r²SCAN predicts that the neutral point defect V_Pt (next to 4 Pt and 8 Rh) in Pt3Rh2 in I4/mmm, no. 139 (simulation box of 45 atoms) has a density of states within about 0.4 eV of the Fermi energy of 1.459 states/eV per atom.